Within r²SCAN, Ni at the Σ13 (510)[001] symmetric tilt grain boundary in bcc Mo (Mo substitutional site, 3.0 Å off the boundary plane, 1 solute/0.76 nm²) (remark: this method missed its lab check) is found to have a segregation energy ΔE_seg from a bulk Mo substitutional site (negative if bound) of -0.41 eV.

Rh at the coincidence interface of Mo(001) with TiN(001) (one solute atom per 0.79 nm², matched at 8:9 surface cells, rotated by 45°, TiN strained by -0.7% and -0.7%) was studied in r²SCAN (remark: not checked against measurements; an idealized interface, with no sites tried inside the TiN), where its lowest segregation energy, referenced to a substitutional site in bulk Mo (negative values favour segregation) equals -2.61 eV.

Cr segregated to the coincidence interface between Mo(110) and Si-terminated 3C-SiC(111) (on the most loosely packed Mo site, 0.84 nm²/solute, 6:5 matched surface cells, rotated 19.5°, SiC strained by 2.3%/0.2%) was studied in r²SCAN (remark: not checked against measurements; an idealized interface, with no sites tried inside the SiC), where its segregation energy ΔE_seg from a bulk Mo substitutional site (negative if bound) equals -0.26 eV.